Computed values

According to PBEsol, CaMgGe [P-62m, no. 189] has a heat of formation of -0.60 eV per atom. At the BEEF-vdW level, Sr$_{2}$OSe [P4/nmm, no. 129] shows a heat of formation of -2.43 eV per atom. According to r2SCAN, CoAu$_{2}$Ni$_{3}$Si$_{6}$ [P4mm, no. 99] has a heat of formation of -0.08 eV per atom. According to rev-vdW-DF2, AlSH [P1, no. 1] has a heat of formation of -0.67 eV per atom. In experiments on CsHF2 (I4/mcm), the formation enthalpy is -903.9 kJ/mol (298.15 K). At the SevenNet-0 (machine-learned potential) level, CsHF$_{2}$ [P6$_{3}$/mmc, no. 194] shows a heat of formation of -2.29 eV per atom. According to r2SCAN+rVV10, MgPtSn [F-43m] has a heat of formation of -0.74 eV per atom. At the HSE06 level, Sr$_{2}$AuSn [Amm2, no. 38] shows a heat of formation of -0.64 eV per atom. At the MACE-MPA-0 (machine-learned potential) level, RbYbBr3 [Pm-3m] shows a heat of formation of -2.13 eV per atom. At the r2SCAN+rVV10 level, HfZrMoN$_{2}$ [Cm, no. 8] (remark: doubtful: it includes the strain energy of another functional's geometry) shows a heat of formation of -1.49 eV per atom. According to r2SCAN, Ta$_{2}$V$_{3}$Rh [R-3m, no. 166] has a heat of formation of -0.30 eV per atom. According to rev-vdW-DF2, H4CdO2F2 [C2/m] has a heat of formation of -1.45 eV per atom. As measured, CsHS (Pm-3m) has a formation enthalpy of -263.2 kJ/mol. According to r2SCAN, CsHS [P2$_{1}$/m, no. 11] has a heat of formation of -0.94 eV per atom.